A neutral zinc vacancy defect (Vac_Zn) in B4 zinc(II) oxide (36-atom host supercell) was studied in PBE (remark: doubtful: the moment doesn't fit the electron count, so bands are partly filled on this k-mesh), where its M_tot per cell equals 1.829 μB and its highest spin moment of any atom equals 0.250 μB.